Simulation summary

formula; symmetry; system; theory; result
NiCu2In4; R-3m, no. 166; +3% biaxial strain parallel to (0001); PBEsol; "density of states within about 0.2 eV of the Fermi energy 0.439 states/eV per atom; mean in-plane normal stress in the tension-positive convention 2.934 GPa"
ordered Ga0.5Al0.5As; R-3m, no. 166; -; HSE06; "density of states within about 0.2 eV of the Fermi energy 0.413 states/eV per atom; Fermi velocity averaged over the Fermi surface 8.043 10⁵ m/s"
Rh2PdAl; P4/mmm, no. 123; -; MS2; "density of states within about 0.2 eV of the Fermi energy 0.678 states/eV per atom; Fermi velocity averaged over the Fermi surface 4.746 10⁵ m/s"
Nb2AlC; R-3m, no. 166; -; rMS-RPBEl; "density of states within about 0.2 eV of the Fermi energy 0.568 states/eV per atom; Fermi velocity averaged over the Fermi surface 4.079 10⁵ m/s"